Calculated properties

compound & case & functional & remark & result \\
\hline
elementary step HCHO* → CH2* + O* on (CH3)3CN-covered Mo(110) with 2.9 preadsorbed (CH3)3CN per nm² & in-plane cell area 1.75 nm² & rev-vdW-DF2 & not checked against measurements & reaction energy with each species adsorbed separately -1.72 eV \\
hydroxylated m-ZrO2(001), bridging OH 7.5 nm⁻² & etch step *Zr + *OH + HCl(g) + H2O(g) → *Zr-Cl + H2O(g) + H2O(g) (HCl turning OH into H2O, with H2O as the proton's relay), simulation cell of 1.07 nm² & rev-vdW-DF2//r2SCAN+rVV10 & not checked against measurements & E_rxn (non-interacting products minus non-interacting reactants) 0.17 eV; ΔEr for the most favorable site identified (isolated reactants → isolated products) 0.01 eV; ΔE (separated reactants → adsorbed products) -1.58 eV \\
the reaction SiH4* + Cl* → SiH3* + HCl* on Si-terminated Mo5Si3(110) & - & r2SCAN+rVV10//rev-vdW-DF2 & not checked against measurements & reaction energy with each species adsorbed separately 1.32 eV \\
Si0.5Ge0.5(100)-(2×1), with one H on each dimer atom & etch step (*Ge)(*Si)(*SiH)GeH + H2O2(g) → (*Ge)(*Si)GeH(OH) + *SiH(OH) (H2O2 breaking the Ge-Si dimer bond), at the Ge that starts bonded to H at 1.54, Si at 2.40, Si at 2.46 and Ge at 2.44 Å, whose 2.46 Å bond breaks, 1.22 nm² cell & rev-vdW-DF2//r2SCAN+rVV10 & not checked against measurements; one random arrangement of the alloy & product energy relative to the separated reactants -4.41 eV \\